Simulation summary

O-covered Ir(111) (0.25 ML, fcc sites, 2×2), surface Ir atom (bonded to O and 9 Ir, and to I of the adsorbate; 1.2 Å below the adsorbate-free surface's top heavy atom; one of 2 alike) beside intact adsorbed TiI4, coverage = 0.98/nm2 by r²SCAN ΔSCF on r²SCAN+rVV10 geometries (remark: its lab check passed, but had no case like this; at best metastable, as a reacted form is lower; a bond of the surface opens) => E_B(Ir 4f7/2) (E_F = 0, calibrated to one experimental line) 60.71 eV, Ir 4f7/2 core-level shift with respect to the substrate line -0.10 eV, initial-state term of ΔE_B(Ir 4f7/2) relative to the substrate line -0.13 eV, Ir 4f7/2 XPS shift due to final-state effects, measured from the substrate's own peak 0.03 eV